Simulation summary

Task: estimate the DD-PBE0 on r2SCAN geometries result for Ag interstitial in a-Al$_2$O$_3$ (defect charge +1, ensemble average over cells) (remark: not checked against measurements; a learned potential made the glass; a lower path may be missing; the glass settles at the lowest site, which raises the barrier).
Answer: migration barrier over 10 Å from the lowest-energy site 2.50 eV

Q: What does r2SCAN with a full core hole give for an O atom (neighbours In at 2.12 Å (which has 5 O), In at 2.18 Å (5 O), In at 2.19 Å (5 O), In at 2.23 Å (6 O); 2.71 Å from the defect) at an O vacancy (charge +2; the missing O was bonded to 2 In, 1 Ga and 1 Zn; nearest metals In at 2.3 Å, In at 2.5 Å, Ga at 2.5 Å, Zn at 2.5 Å and In at 3.3 Å) in amorphous multicomponent oxide with In, Ga and Zn cations in a mole ratio of 1:2:1 (broadened by 1 eV, energy scale aligned to the experimental peak of ZnO) (remark: not checked against measurements; a learned potential made the glass)?
A: The O K-edge absorption cross section at the 1st of 2 peaks is 1.01 Mb and the maximum cross-section σ$_{max}$ of O K-edge absorption peak 2 of 2 is 0.67 Mb.

Q: What does r²SCAN give for interstitial Ni in TiSi2 [Cmcm]?
A: The q$_{Bader}$(Ni) is -1.84 e, the atomic magnetic moment of nickel is 0 μB, the defect relaxation volume is 13.8 Å3 and the closest Ni-Si contact is 2.12 Å.

Q: What does rev-vdW-DF2 on r2SCAN+rVV10 geometries give for one Xe atom in amorphous SiO2 of ordinary density, built by bond switching (at one cell's bottleneck, in a ring of 8 Si and 8 O atoms, centred 2.06 Å from the nearest atom of the undisturbed glass, closest contact Xe to O 2.81 Å) (remark: not checked against measurements; the glass is a bond-switching model)?
A: The gas permeation barrier, taken as the maximum insertion energy along the easiest path through the glass with respect to the free gas is 2.48 eV and the migration energy E$_m$ (deepest site to the peak of the lowest-barrier path across the glass) is 2.64 eV.